Simulation summary

TiS2 (P42/nmc), at 8 GPa by GFN1-xTB (tight binding) (remark: doubtful: the gap is so narrow that the bands may be crossed or inverted) -> calculated lowest direct band-gap energy E_dir 0.158 eV
Si4C (C2/m), at 6 GPa by PET-OMAD-S (machine-learned potential) -> average volume per atom 15.2 Å3/atom
triclinic BiSbSeTe2 (No. 1), +6.75% shear strain between [100] and [001] by r2SCAN+D3(BJ) -> mean distance to the closest neighbouring atom 2.916 Å, shortest bond length from Te to its first coordination sphere 2.927 Å, first-shell Te bond distance (max.) 3.186 Å
rhombohedral HfLi8O6 (No. 148) by HSEsol -> calculated lowest direct band-gap energy E_dir 7.386 eV
monoclinic ordered Sn0.5Si0.5O2 (No. 4), at 1.5 GPa by HSE06@PBE -> calculated VBM–CBM gap 4.06 eV
cubic PbRb2ClF6 (No. 225) by PET-MAD-S 1.6 (machine-learned potential) -> elastic stiffness coefficient c11 4.63 GPa, elastic stiffness coefficient c12 29.06 GPa, elastic stiffness coefficient c44 -3.21 GPa
orthorhombic Ni2YCAs (No. 63) by DFT (PBE) -> magnetic moment per atom 0.00 Bohr magnetons per atom
orthorhombic Sn2WHfO8 (No. 47), on the lattice of HfWTi2O8 by DFT (PBE) -> density of states within about 0.4 eV of the Fermi energy 0.314 states/eV per atom